[r2SCAN+rVV10] Pd(001)/Mo₂C(101) (ζ-Fe2N structure) interface: spacing = 1.75 Å
[r2SCAN+rVV10] Rh(001)/MgF₂(110) (rutile structure) interface: spacing = 2.11 Å